With r²SCAN+rVV10, we obtain for barium and tantalum co-doped Hf$_{0.5}$Zr$_{0.5}$O$_{2}$, antipolar orthorhombic phase (Pbca), at 6.25% and 12.5% of cation sites, respectively (stress-free, one quasi-random Hf13Zr13Ta4Ba2O64 cell) an average effective coordination number of Ba of 7.0, a mean bond length at Ba sites of 2.512 Å, an average effective coordination number of O of 3.2 and a mean bond length at O sites of 2.127 Å.